transition-state theory with Eckart tunneling on r2SCAN-D4//ωB97X-D3(BJ) predicts that the gas-phase protolysis WO(OH)Cl3 + H2O → WO(OH)2Cl2 + HCl (remark: the same calculation in ωB97M-V missed its lab check on rates) has a common logarithm of the high-pressure limiting rate coefficient in cm³ molecule⁻¹ s⁻¹ at 100 °C of -12.8, a common logarithm of the high-pressure limiting rate coefficient in cm³ molecule⁻¹ s⁻¹ at 200 °C of -13.0, a common logarithm of the high-pressure limiting rate coefficient in cm³ molecule⁻¹ s⁻¹ at 300 °C of -13.2 and a common logarithm of the high-pressure limiting rate coefficient in cm³ molecule⁻¹ s⁻¹ at 400 °C of -13.2. transition-state theory with Eckart tunneling on CCSD(T)//ωB97X-D3(BJ) gives the ligand-exchange pathway from ZrHCl3 + SiH4 to ZrH2Cl2 + SiH3Cl in the gas phase (remark: not checked against measurements; its basis overbinds saddles with such heavy atoms, so the barrier is probably too low) a common logarithm of the high-pressure limiting rate coefficient in cm³ molecule⁻¹ s⁻¹ at 100 °C of -28.1, a common logarithm of the high-pressure limiting rate coefficient in cm³ molecule⁻¹ s⁻¹ at 200 °C of -25.0, a common logarithm of the high-pressure limiting rate coefficient in cm³ molecule⁻¹ s⁻¹ at 300 °C of -23.0 and a common logarithm of the high-pressure limiting rate coefficient in cm³ molecule⁻¹ s⁻¹ at 400 °C of -21.5. transition-state theory with Eckart tunneling on PBE0-D3(BJ)//ωB97X-D3(BJ) gives the gas-phase oxidative addition Ir(hfac)(CO)2 + H2O → IrH(hfac)(OH)(CO)2 (hfac: hexafluoroacetylacetonate) (remark: the same calculation in ωB97M-V missed its lab check on rates; may be far slower at low pressure) a common logarithm of the high-pressure limiting rate coefficient in cm³ molecule⁻¹ s⁻¹ at 100 °C of -34.8, a common logarithm of the high-pressure limiting rate coefficient in cm³ molecule⁻¹ s⁻¹ at 200 °C of -30.3, a common logarithm of the high-pressure limiting rate coefficient in cm³ molecule⁻¹ s⁻¹ at 300 °C of -27.4 and a common logarithm of the high-pressure limiting rate coefficient in cm³ molecule⁻¹ s⁻¹ at 400 °C of -25.2. transition-state theory with Eckart tunneling on PW6B95-D3(BJ)//ωB97X-D3(BJ) predicts that the gas-phase protolysis Ta(NH2)I4 + NH3 → Ta(NH2)2I3 + HI (remark: the same calculation in ωB97M-V missed its lab check on rates) has a common logarithm of the high-pressure limiting rate coefficient in cm³ molecule⁻¹ s⁻¹ at 100 °C of -18.1, a common logarithm of the high-pressure limiting rate coefficient in cm³ molecule⁻¹ s⁻¹ at 200 °C of -17.1, a common logarithm of the high-pressure limiting rate coefficient in cm³ molecule⁻¹ s⁻¹ at 300 °C of -16.4 and a common logarithm of the high-pressure limiting rate coefficient in cm³ molecule⁻¹ s⁻¹ at 400 °C of -15.9. transition-state theory with Eckart tunneling on ωB97M-V//ωB97X-D3(BJ) gives IrCl3 + N2H4 → Ir(NH2)2Cl3 (gas phase, oxidative addition) (remark: this method missed its lab check on rates; needs a change of spin, so may be far slower; overstated, as the saddle lies below the reactants; may be far slower at low pressure; strong spin-orbit coupling is left out) a triplet-channel log₁₀[k_∞(100 °C)/(cm³ molecule⁻¹ s⁻¹)] of -11.1, a triplet-channel log₁₀[k_∞(200 °C)/(cm³ molecule⁻¹ s⁻¹)] of -11.9, a triplet-channel log₁₀[k_∞(300 °C)/(cm³ molecule⁻¹ s⁻¹)] of -12.4 and a triplet-channel log₁₀[k_∞(400 °C)/(cm³ molecule⁻¹ s⁻¹)] of -12.6. transition-state theory with Eckart tunneling on r2SCAN-D4//ωB97X-D3(BJ) gives the gas-phase reaction SiCl(NH2)3 + NH3 → Si(NH2)4 + HCl (remark: the same calculation in ωB97M-V missed its lab check on rates) a common logarithm of the high-pressure limiting rate coefficient in cm³ molecule⁻¹ s⁻¹ at 100 °C of -18.0, a common logarithm of the high-pressure limiting rate coefficient in cm³ molecule⁻¹ s⁻¹ at 200 °C of -17.2, a common logarithm of the high-pressure limiting rate coefficient in cm³ molecule⁻¹ s⁻¹ at 300 °C of -16.7 and a common logarithm of the high-pressure limiting rate coefficient in cm³ molecule⁻¹ s⁻¹ at 400 °C of -16.2. transition-state theory with Eckart tunneling on ωB97M-V//ωB97X-D3(BJ) gives the ligand-exchange pathway from MoBr4 + SiH2Cl2 to MoHBr3 + SiHBrCl2 in the gas phase (remark: not checked against measurements; part of the path wasn't followed, so the barrier may be higher) a common logarithm of the high-pressure limiting rate coefficient in cm³ molecule⁻¹ s⁻¹ at 100 °C of -27.9, a common logarithm of the high-pressure limiting rate coefficient in cm³ molecule⁻¹ s⁻¹ at 200 °C of -25.1, a common logarithm of the high-pressure limiting rate coefficient in cm³ molecule⁻¹ s⁻¹ at 300 °C of -23.3 and a common logarithm of the high-pressure limiting rate coefficient in cm³ molecule⁻¹ s⁻¹ at 400 °C of -22.0. transition-state theory with Eckart tunneling on PW6B95-D3(BJ)//ωB97X-D3(BJ) gives the ligand-exchange pathway from BBr3 + Al(C2H5)3 to BBr2CH2CH3 + Al(C2H5)2Br in the gas phase (remark: not checked against measurements; overstated, as the saddle lies below the reactants) a common logarithm of the high-pressure limiting rate coefficient in cm³ molecule⁻¹ s⁻¹ at 100 °C of -15.0, a common logarithm of the high-pressure limiting rate coefficient in cm³ molecule⁻¹ s⁻¹ at 200 °C of -15.1, a common logarithm of the high-pressure limiting rate coefficient in cm³ molecule⁻¹ s⁻¹ at 300 °C of -15.2 and a common logarithm of the high-pressure limiting rate coefficient in cm³ molecule⁻¹ s⁻¹ at 400 °C of -15.2. transition-state theory with Eckart tunneling on PBE0-D3(BJ)//ωB97X-D3(BJ) gives the gas-phase protolysis Mo(CH2CHCH2)Cp(CO)2 + (CH3)2NNH2 → Mo(CH3N(CH3)NH)Cp(CO)2 + CH3CHCH2 (remark: the same calculation in ωB97M-V missed its lab check on rates) a common logarithm of the high-pressure limiting rate coefficient in cm³ molecule⁻¹ s⁻¹ at 100 °C of -30.3, a common logarithm of the high-pressure limiting rate coefficient in cm³ molecule⁻¹ s⁻¹ at 200 °C of -27.3, a common logarithm of the high-pressure limiting rate coefficient in cm³ molecule⁻¹ s⁻¹ at 300 °C of -25.2 and a common logarithm of the high-pressure limiting rate coefficient in cm³ molecule⁻¹ s⁻¹ at 400 °C of -23.7. transition-state theory with Eckart tunneling on r2SCAN-D4//ωB97X-D3(BJ) (ωB97X-V for some structures) gives the gas-phase abstraction Ru(CH2CHCHCH2)(PhEt) + O → Ru(cyclo[C(CH2CH2)CHCHCHCHCH])(CH2CHCHCH2) + OH (PhEt: ethylbenzene) (remark: not checked against measurements; in ωB97M-V at 300 °C it's limited by collisions, so only an upper bound; overstated, as the saddle lies below the reactants; the pair may be trapped as a complex) a common logarithm of the high-pressure limiting rate coefficient in cm³ molecule⁻¹ s⁻¹ at 100 °C of -9.2, a common logarithm of the high-pressure limiting rate coefficient in cm³ molecule⁻¹ s⁻¹ at 200 °C of -9.2, a common logarithm of the high-pressure limiting rate coefficient in cm³ molecule⁻¹ s⁻¹ at 300 °C of -9.2 and a common logarithm of the high-pressure limiting rate coefficient in cm³ molecule⁻¹ s⁻¹ at 400 °C of -9.1. transition-state theory with Eckart tunneling on r2SCAN-D4//ωB97X-D3(BJ) predicts that the gas-phase reaction W(OH)Cl4 + H2O → W(OH)2Cl3 + HCl (remark: the same calculation in ωB97M-V missed its lab check on rates; strong spin-orbit coupling is left out) has a common logarithm of the high-pressure limiting rate coefficient in cm³ molecule⁻¹ s⁻¹ at 100 °C of -13.1, a common logarithm of the high-pressure limiting rate coefficient in cm³ molecule⁻¹ s⁻¹ at 200 °C of -13.2, a common logarithm of the high-pressure limiting rate coefficient in cm³ molecule⁻¹ s⁻¹ at 300 °C of -13.3 and a common logarithm of the high-pressure limiting rate coefficient in cm³ molecule⁻¹ s⁻¹ at 400 °C of -13.3. transition-state theory with Eckart tunneling on CCSD(T)//ωB97X-D3(BJ) gives the gas-phase reaction of Ti(CH3)Cl3 with (CH3)2NNH2 to form Ti(CH3N(CH3)NH)Cl3 by proton transfer and CH4 elimination (remark: the same calculation in ωB97M-V missed its lab check on rates; its basis overbinds saddles with such heavy atoms, so the barrier is probably too low) a common logarithm of the high-pressure limiting rate coefficient in cm³ molecule⁻¹ s⁻¹ at 100 °C of -20.0, a common logarithm of the high-pressure limiting rate coefficient in cm³ molecule⁻¹ s⁻¹ at 200 °C of -19.2, a common logarithm of the high-pressure limiting rate coefficient in cm³ molecule⁻¹ s⁻¹ at 300 °C of -18.6 and a common logarithm of the high-pressure limiting rate coefficient in cm³ molecule⁻¹ s⁻¹ at 400 °C of -18.2. transition-state theory with Eckart tunneling on ωB97M-V//ωB97X-D3(BJ) gives the gas-phase protolysis PtCl2(CO)2 + CH3CH2OH → Pt(CH3CH2O)Cl(CO)2 + HCl (remark: this method missed its lab check on rates) a common logarithm of the high-pressure limiting rate coefficient in cm³ molecule⁻¹ s⁻¹ at 100 °C of -26.8, a common logarithm of the high-pressure limiting rate coefficient in cm³ molecule⁻¹ s⁻¹ at 200 °C of -24.3, a common logarithm of the high-pressure limiting rate coefficient in cm³ molecule⁻¹ s⁻¹ at 300 °C of -22.7 and a common logarithm of the high-pressure limiting rate coefficient in cm³ molecule⁻¹ s⁻¹ at 400 °C of -21.5. transition-state theory with Eckart tunneling on PBE0-D3(BJ)//ωB97X-D3(BJ) gives the gas-phase abstraction Ru(acac)3 + H → Ru(CH3C(O)CHC(CH2)O)(acac)2 + H2 (acac: acetylacetonate) (remark: not checked against measurements) a common logarithm of the high-pressure limiting rate coefficient in cm³ molecule⁻¹ s⁻¹ at 100 °C of -12.6, a common logarithm of the high-pressure limiting rate coefficient in cm³ molecule⁻¹ s⁻¹ at 200 °C of -12.3, a common logarithm of the high-pressure limiting rate coefficient in cm³ molecule⁻¹ s⁻¹ at 300 °C of -12.0 and a common logarithm of the high-pressure limiting rate coefficient in cm³ molecule⁻¹ s⁻¹ at 400 °C of -11.8. transition-state theory with Eckart tunneling on PW6B95-D3(BJ)//ωB97X-D3(BJ) gives the gas-phase oxidative addition WCp2 + HCl → WHCp2Cl (remark: the same calculation in ωB97M-V missed its lab check on rates; needs a change of spin, so may be far slower; overstated, as the saddle lies below the reactants; may be far slower at low pressure; strong spin-orbit coupling is left out) a triplet-channel log₁₀[k_∞(100 °C)/(cm³ molecule⁻¹ s⁻¹)] of -10.5, a triplet-channel log₁₀[k_∞(200 °C)/(cm³ molecule⁻¹ s⁻¹)] of -11.0, a triplet-channel log₁₀[k_∞(300 °C)/(cm³ molecule⁻¹ s⁻¹)] of -11.2 and a triplet-channel log₁₀[k_∞(400 °C)/(cm³ molecule⁻¹ s⁻¹)] of -11.4. transition-state theory with Eckart tunneling on PW6B95-D3(BJ)//ωB97X-D3(BJ) gives the gas-phase protolysis WOCl3I + HI → WOCl2I2 + HCl (remark: the same calculation in ωB97M-V missed its lab check on rates) a common logarithm of the high-pressure limiting rate coefficient in cm³ molecule⁻¹ s⁻¹ at 100 °C of -20.4, a common logarithm of the high-pressure limiting rate coefficient in cm³ molecule⁻¹ s⁻¹ at 200 °C of -19.0, a common logarithm of the high-pressure limiting rate coefficient in cm³ molecule⁻¹ s⁻¹ at 300 °C of -18.1 and a common logarithm of the high-pressure limiting rate coefficient in cm³ molecule⁻¹ s⁻¹ at 400 °C of -17.4. transition-state theory with Eckart tunneling on PBE0-D3(BJ)//ωB97X-D3(BJ) predicts that the gas-phase reaction MoO2Br2 + Si(NH2)(OSiH3)3 → MoO(OSi(OSiH3)3)(NH2)Br2 (second reactant: a molecular model of an amino group on oxide; surface modeled: silicon oxynitride) (remark: not checked against measurements; another of the model's groups binds in the highest saddle, which may lie too low) has a common logarithm of the high-pressure limiting rate coefficient in cm³ molecule⁻¹ s⁻¹ at 100 °C of -20.1, a common logarithm of the high-pressure limiting rate coefficient in cm³ molecule⁻¹ s⁻¹ at 200 °C of -19.8, a common logarithm of the high-pressure limiting rate coefficient in cm³ molecule⁻¹ s⁻¹ at 300 °C of -19.6 and a common logarithm of the high-pressure limiting rate coefficient in cm³ molecule⁻¹ s⁻¹ at 400 °C of -19.4. transition-state theory with Eckart tunneling on r2SCAN-D4//ωB97X-D3(BJ) predicts that the abstraction reaction Nb(CH3)3Cl2 + CH3 → Nb(CH2)(CH3)2Cl2 + CH4 in the gas phase (remark: not checked against measurements) has a common logarithm of the high-pressure limiting rate coefficient in cm³ molecule⁻¹ s⁻¹ at 100 °C of -14.6, a common logarithm of the high-pressure limiting rate coefficient in cm³ molecule⁻¹ s⁻¹ at 200 °C of -14.2, a common logarithm of the high-pressure limiting rate coefficient in cm³ molecule⁻¹ s⁻¹ at 300 °C of -13.9 and a common logarithm of the high-pressure limiting rate coefficient in cm³ molecule⁻¹ s⁻¹ at 400 °C of -13.7. transition-state theory with Eckart tunneling on PBE0-D3(BJ)//ωB97X-D3(BJ) predicts that the gas-phase reaction Hf(N(CH3)2)3Cp + SiH(NH2)3 → HfH(N(CH3)2)3 + Si(NH2)3(cyclo[CHCHCHCHCH]) (second reactant: a molecular model of a hydride on nitride; surface modeled: silicon nitride) (remark: not checked against measurements; another of the model's groups binds in the highest saddle, which may lie too low) has a common logarithm of the high-pressure limiting rate coefficient in cm³ molecule⁻¹ s⁻¹ at 100 °C of -33.8, a common logarithm of the high-pressure limiting rate coefficient in cm³ molecule⁻¹ s⁻¹ at 200 °C of -30.3, a common logarithm of the high-pressure limiting rate coefficient in cm³ molecule⁻¹ s⁻¹ at 300 °C of -28.0 and a common logarithm of the high-pressure limiting rate coefficient in cm³ molecule⁻¹ s⁻¹ at 400 °C of -26.3. transition-state theory with Eckart tunneling on PW6B95-D3(BJ)//ωB97X-D3(BJ) predicts that the gas-phase protolysis Mo(CH2CHCH2)Cp(CO)2 + H2O2 → Mo(OOH)Cp(CO)2 + CH3CHCH2 (remark: the same calculation in ωB97M-V missed its lab check on rates; part of the path wasn't followed, so the barrier may be higher) has a common logarithm of the high-pressure limiting rate coefficient in cm³ molecule⁻¹ s⁻¹ at 100 °C of -27.3, a common logarithm of the high-pressure limiting rate coefficient in cm³ molecule⁻¹ s⁻¹ at 200 °C of -24.6, a common logarithm of the high-pressure limiting rate coefficient in cm³ molecule⁻¹ s⁻¹ at 300 °C of -22.8 and a common logarithm of the high-pressure limiting rate coefficient in cm³ molecule⁻¹ s⁻¹ at 400 °C of -21.4. transition-state theory with Eckart tunneling on r2SCAN-D4//ωB97X-D3(BJ) predicts that the gas-phase silylation Ir(hfac)(CO)2 + SiH4 → Ir(SiH3)(CO)2 + Hhfac (Hhfac: hexafluoroacetylacetone (enol), hfac: hexafluoroacetylacetonate) (remark: not checked against measurements) has a common logarithm of the high-pressure limiting rate coefficient in cm³ molecule⁻¹ s⁻¹ at 100 °C of -25.5, a common logarithm of the high-pressure limiting rate coefficient in cm³ molecule⁻¹ s⁻¹ at 200 °C of -21.4, a common logarithm of the high-pressure limiting rate coefficient in cm³ molecule⁻¹ s⁻¹ at 300 °C of -19.0 and a common logarithm of the high-pressure limiting rate coefficient in cm³ molecule⁻¹ s⁻¹ at 400 °C of -17.9. transition-state theory with Eckart tunneling on ωB97M-V//ωB97X-D3(BJ) predicts that the gas-phase reaction SiI(OCH3)3 + HI → SiI2(OCH3)2 + CH3OH (remark: this method missed its lab check on rates) has a common logarithm of the high-pressure limiting rate coefficient in cm³ molecule⁻¹ s⁻¹ at 100 °C of -26.2, a common logarithm of the high-pressure limiting rate coefficient in cm³ molecule⁻¹ s⁻¹ at 200 °C of -23.7, a common logarithm of the high-pressure limiting rate coefficient in cm³ molecule⁻¹ s⁻¹ at 300 °C of -21.9 and a common logarithm of the high-pressure limiting rate coefficient in cm³ molecule⁻¹ s⁻¹ at 400 °C of -20.7. transition-state theory with Eckart tunneling on ωB97M-V//ωB97X-D3(BJ) gives the gas-phase ligand exchange MoOCl3 + HN(CH3)2 → MoO(N(CH3)2)Cl2 + HCl (remark: this method missed its lab check on rates; the pair may be trapped as a complex) a common logarithm of the high-pressure limiting rate coefficient in cm³ molecule⁻¹ s⁻¹ at 100 °C of -17.6, a common logarithm of the high-pressure limiting rate coefficient in cm³ molecule⁻¹ s⁻¹ at 200 °C of -17.1, a common logarithm of the high-pressure limiting rate coefficient in cm³ molecule⁻¹ s⁻¹ at 300 °C of -16.7 and a common logarithm of the high-pressure limiting rate coefficient in cm³ molecule⁻¹ s⁻¹ at 400 °C of -16.4. transition-state theory with Eckart tunneling on r2SCAN-D4//ωB97X-D3(BJ) predicts that the gas-phase protolysis Pt(MeCp)(CH3)3 + CH3SH → Pt(CH3S)(MeCp)(CH3)2 + CH4 (remark: the same calculation in ωB97M-V missed its lab check on rates) has a common logarithm of the high-pressure limiting rate coefficient in cm³ molecule⁻¹ s⁻¹ at 100 °C of -29.1, a common logarithm of the high-pressure limiting rate coefficient in cm³ molecule⁻¹ s⁻¹ at 200 °C of -26.2, a common logarithm of the high-pressure limiting rate coefficient in cm³ molecule⁻¹ s⁻¹ at 300 °C of -24.2 and a common logarithm of the high-pressure limiting rate coefficient in cm³ molecule⁻¹ s⁻¹ at 400 °C of -22.7. transition-state theory with Eckart tunneling on PW6B95-D3(BJ)//ωB97X-D3(BJ) gives the gas-phase ligand exchange Hf(N(CH3)2)4 + SiH(CH3)3 → HfH(N(CH3)2)3 + Si(CH3)3(N(CH3)2) (remark: not checked against measurements) a common logarithm of the high-pressure limiting rate coefficient in cm³ molecule⁻¹ s⁻¹ at 100 °C of -22.5, a common logarithm of the high-pressure limiting rate coefficient in cm³ molecule⁻¹ s⁻¹ at 200 °C of -21.3, a common logarithm of the high-pressure limiting rate coefficient in cm³ molecule⁻¹ s⁻¹ at 300 °C of -20.5 and a common logarithm of the high-pressure limiting rate coefficient in cm³ molecule⁻¹ s⁻¹ at 400 °C of -19.9. transition-state theory with Eckart tunneling on ωB97M-V//ωB97X-D3(BJ) gives the gas-phase protolysis Ni(EtCp)2 + CH3OH → Ni(CH3O)(EtCp) + EtCpH (EtCpH: 1-ethylcyclopentadiene) (remark: this method missed its lab check on rates) a common logarithm of the high-pressure limiting rate coefficient in cm³ molecule⁻¹ s⁻¹ at 100 °C of -27.2, a common logarithm of the high-pressure limiting rate coefficient in cm³ molecule⁻¹ s⁻¹ at 200 °C of -24.6, a common logarithm of the high-pressure limiting rate coefficient in cm³ molecule⁻¹ s⁻¹ at 300 °C of -22.9 and a common logarithm of the high-pressure limiting rate coefficient in cm³ molecule⁻¹ s⁻¹ at 400 °C of -21.6. transition-state theory with Eckart tunneling on ωB97M-V//ωB97X-D3(BJ) gives the gas-phase protolysis Mo(CH2CHCH2)Cp(CO)2 + (CH3)3CNH2 → Mo((CH3)3CNH)Cp(CO)2 + CH3CHCH2 (remark: this method missed its lab check on rates) a common logarithm of the high-pressure limiting rate coefficient in cm³ molecule⁻¹ s⁻¹ at 100 °C of -34.0, a common logarithm of the high-pressure limiting rate coefficient in cm³ molecule⁻¹ s⁻¹ at 200 °C of -30.2, a common logarithm of the high-pressure limiting rate coefficient in cm³ molecule⁻¹ s⁻¹ at 300 °C of -27.6 and a common logarithm of the high-pressure limiting rate coefficient in cm³ molecule⁻¹ s⁻¹ at 400 °C of -25.8. transition-state theory with Eckart tunneling on PBE0-D3(BJ)//ωB97X-D3(BJ) predicts that the gas-phase protolytic release of EtCpH from (EtCp)Rh(CO)2 by HCl, leaving RhCl(CO)2 (EtCpH: 1-ethylcyclopentadiene) (remark: the same calculation in ωB97M-V missed its lab check on rates) has a common logarithm of the high-pressure limiting rate coefficient in cm³ molecule⁻¹ s⁻¹ at 100 °C of -25.9, a common logarithm of the high-pressure limiting rate coefficient in cm³ molecule⁻¹ s⁻¹ at 200 °C of -23.3, a common logarithm of the high-pressure limiting rate coefficient in cm³ molecule⁻¹ s⁻¹ at 300 °C of -21.6 and a common logarithm of the high-pressure limiting rate coefficient in cm³ molecule⁻¹ s⁻¹ at 400 °C of -20.3. transition-state theory with Eckart tunneling on ωB97M-V//ωB97X-D3(BJ) gives the gas-phase reaction Al(C2H5)2(OH) + H2O → Al(C2H5)(OH)2 + C2H6 (remark: this method missed its lab check on rates; overstated, as the saddle lies below the reactants) a common logarithm of the high-pressure limiting rate coefficient in cm³ molecule⁻¹ s⁻¹ at 100 °C of -12.8, a common logarithm of the high-pressure limiting rate coefficient in cm³ molecule⁻¹ s⁻¹ at 200 °C of -13.0, a common logarithm of the high-pressure limiting rate coefficient in cm³ molecule⁻¹ s⁻¹ at 300 °C of -13.1 and a common logarithm of the high-pressure limiting rate coefficient in cm³ molecule⁻¹ s⁻¹ at 400 °C of -13.1. transition-state theory with Eckart tunneling on PW6B95-D3(BJ)//ωB97X-D3(BJ) gives the gas-phase reaction Ni(CH2CHCH2)2 + HBr → Ni(CH2CHCH2)Br + CH3CHCH2 (remark: the same calculation in ωB97M-V missed its lab check on rates) a common logarithm of the high-pressure limiting rate coefficient in cm³ molecule⁻¹ s⁻¹ at 100 °C of -16.6, a common logarithm of the high-pressure limiting rate coefficient in cm³ molecule⁻¹ s⁻¹ at 200 °C of -15.9, a common logarithm of the high-pressure limiting rate coefficient in cm³ molecule⁻¹ s⁻¹ at 300 °C of -15.3 and a common logarithm of the high-pressure limiting rate coefficient in cm³ molecule⁻¹ s⁻¹ at 400 °C of -14.9. transition-state theory with Eckart tunneling on r2SCAN-D4//ωB97X-D3(BJ) gives the gas-phase abstraction W((CH3)3CN)2(N(CH3)2)2 + CH3 → W((CH3)3CN)2(CH3NCH2)(N(CH3)2) + CH4 (remark: not checked against measurements) a common logarithm of the high-pressure limiting rate coefficient in cm³ molecule⁻¹ s⁻¹ at 100 °C of -15.5, a common logarithm of the high-pressure limiting rate coefficient in cm³ molecule⁻¹ s⁻¹ at 200 °C of -15.2, a common logarithm of the high-pressure limiting rate coefficient in cm³ molecule⁻¹ s⁻¹ at 300 °C of -14.9 and a common logarithm of the high-pressure limiting rate coefficient in cm³ molecule⁻¹ s⁻¹ at 400 °C of -14.6. transition-state theory with Eckart tunneling on r2SCAN-D4//ωB97X-D3(BJ) predicts that the gas-phase ligand exchange MoO2I2 + Al(N(CH3)2)3 → MoO2(N(CH3)2)I + Al(N(CH3)2)2I (remark: not checked against measurements; overstated, as the saddle lies below the reactants; the pair may be trapped as a complex) has a common logarithm of the high-pressure limiting rate coefficient in cm³ molecule⁻¹ s⁻¹ at 100 °C of -12.4, a common logarithm of the high-pressure limiting rate coefficient in cm³ molecule⁻¹ s⁻¹ at 200 °C of -13.4, a common logarithm of the high-pressure limiting rate coefficient in cm³ molecule⁻¹ s⁻¹ at 300 °C of -14.0 and a common logarithm of the high-pressure limiting rate coefficient in cm³ molecule⁻¹ s⁻¹ at 400 °C of -14.4.